With r²SCAN, we obtain for tetragonal Ta-Sn compound TaSn (I4/mmm) a volume of 22.4 Å3/atom.
With mTASK, we obtain for monoclinic Ga2SSeTe (Cm) an electron effective mass of 0.40 m0.